DFT results

Experiment gives MgH2 (P42/mnm) a density of 1.44 g/cm³ and a cohesive energy of 658.3 kJ/mol (298 K). When β-magnesium hydride (space group Pa-3) is calculated with r2SCAN, the crystallographic density Dx is 1.59 g/cm³, the energy above the convex hull of competing phases is 37 meV/atom and the E_coh is 2.36 eV/atom.
We ran r2SCAN+D4 on TmOBr (space group R-3m) and found that its crystallographic density Dx is 7.33 g/cm³ and its energy above the convex hull of competing phases is -79 meV/atom.